Calculated properties

r2SCAN+rVV10 run on α-cristobalite SiO2(101) with 4.9 single silanols per nm², band of the Si-O stretch of O bonded to B and Si (mixed with the bend of OH bonded to Si; bend of OH bonded to B; the higher in wavenumber of 2 such; one mode per cell) at the reacting site after the step B-O-H* + Hf(NMe2)4 → B-O-Hf(NMe2)3* + HNMe2 (earlier: BCl3 binds at O-H and loses Cl as HCl, then H2O replaces the grafted group's Cl with OH, releasing HCl (twice)), 1.6 nm² cell (remark: the product may have lower forms) finished: mean bond length ⟨r⟩ of the stretching bonds = 1.616 Å, axial component of the bond's Cartesian interatomic force constant = 26.3 eV/Å², relative contribution of the named vibration to the band = 27 %